InGaZnO4 (R3m) with Zr on 6.25% of the Ga sites (7.7×10²⁰ cm⁻³), crystal with Ga and Zn in separate layers, periodic array of neutral dopants, at the undoped r2SCAN lattice, no spin-orbit coupling | r2SCAN meta-GGA (remark: the same calculation in HSE06 missed its lab check) | shift of the absorption onset to higher energy on filling the rigid bands of the undoped host with as many electrons: 1.005 eV | optical mass m_opt of the unperturbed host bands filled to the same electron concentration: 0.391 m0 | unscreened ħω_p (undoped host, rigid bands, same electron concentration): 1.64 eV
Ge (Fd-3m) with P on 1.56% of the Ge sites (6.8×10²⁰ cm⁻³), periodic array of neutral dopants, at the undoped r2SCAN lattice, no spin-orbit coupling, conduction band edge taken at L | TASK on r2SCAN geometries (remark: the same calculation in HSE06 missed its lab check) | shift of the absorption onset to higher energy on filling the rigid bands of the undoped host with as many electrons: 0.540 eV | optical mass m_opt of the unperturbed host bands filled to the same electron concentration: 0.166 m0 | unscreened ħω_p (undoped host, rigid bands, same electron concentration): 2.38 eV
F-doped InGaZnO4 (R3m, 6.25% of O sites substituted, 3.1×10²¹ cm⁻³), crystal with Ga and Zn in separate layers, periodic array of neutral dopants, site beside 1 Ga and 3 Zn, at the undoped r2SCAN lattice, site symmetry 3m, no spin-orbit coupling | TASK on r2SCAN geometries (remark: the same calculation in HSE06 missed its lab check; another form is close in energy, and other methods may prefer it) | shift of the absorption onset to higher energy on filling the rigid bands of the undoped host with as many electrons: 1.906 eV | optical mass m_opt of the unperturbed host bands filled to the same electron concentration: 0.655 m0 | unscreened ħω_p (undoped host, rigid bands, same electron concentration): 2.54 eV
Ga-site-doped GaAs (F-43m) with 3.4×10²⁰ Mg atoms per cm³ (1.56% of that sublattice), without spin-orbit coupling, periodic arrangement of neutral dopant atoms, undoped bulk r2SCAN cell dimensions | TASK on r2SCAN geometries (remark: the same calculation in HSE06 missed its lab check) | absorption-edge blueshift of the pristine host in the rigid-band approximation (RBA) at equivalent hole doping: 0.284 eV | rigid-band m*_opt of the dopant-free host at matched hole concentration: 0.385 m0 | unscreened plasmon energy of the undoped host at matched hole density in the rigid-band approximation (RBA): 1.11 eV